Within SevenNet-0 (machine-learned potential), GeSi2 [P-3m1] ((0001) plane strained biaxially by +2.4%, remaining dimensions unchanged) is found to have a strain energy of 12.75 meV atom⁻¹ and an average of the two in-plane principal stresses (tension taken as positive) of 3.736 GPa.

Zr2VGe6 [C222] was studied in r2SCAN, where its enthalpy of formation equals -0.36 eV per atom.

Within rVV10, TiFe2In [P4/mmm] (remark: without LO-TO splitting) is found to have a highest Γ-point phonon frequency of 286 cm-1.

V2Se5 [Pmmn] was studied in rVV10, where its enthalpy of formation equals -0.30 eV per atom.

CrVZrN3 [P3m1] was studied in PBEsol, where its mean atomic volume equals 9.5 Å³/atom.

Within rev-vdW-DF2, Ca2Al2S2Se3 [P-3m1] is found to have an electron effective mass m* of 0.21 m0.

Cs2SeI6 [Fm-3m] was studied in optB88-vdW, where its electron effective mass m* equals 0.26 m0.

NiAu3In [I4mm] was studied in LDA, where its density of electronic states g(E) within roughly 0.2 eV on either side of the Fermi level equals 0.571 states/eV per atom.

LuWO4 [C2/c] was studied in r2SCAN, where its mean distance d_avg of the 4 nearest atoms from the W site equals 1.916 Å.

Within r2SCAN0, chalcopyrite CuAlSe2 [I-42d] (+0.5% uniaxial strain along [001]) (remark: doubtful: the differences between the cells may be largely numerical noise or rounding) is found to have a calculated band gap Eg of 3.27 eV. As measured, unstrained CuAlSe2 (I-42d) has a band gap of 2.7 eV.

Within GW (G0W0 from r2SCAN), KFeAlH6 [P312] is found to have a calculated band gap Eg of 2.72 eV.

Within PBEsol, CaTaNbCo3 [I4/mmm] is found to have a mean atomic volume of 15.6 Å³/atom.